First-principles data

PdAl (space group P213), (110) surface, 10.3 Å film | optB88-vdW (remark: doubtful) | density of states within about 0.2 eV of the Fermi level: 0.425 states/eV per atom